Calculated properties

1. monoclinic Pd<sub>8</sub>GaGe<sub>2</sub> (#12): r2SCAN formation energy -0.5 eV per atom
2. orthorhombic CuPtS<sub>2</sub> (#53): r2SCAN quadrupole coupling size (S) 7.44 MHz, highest NQR line (S) 3.80 MHz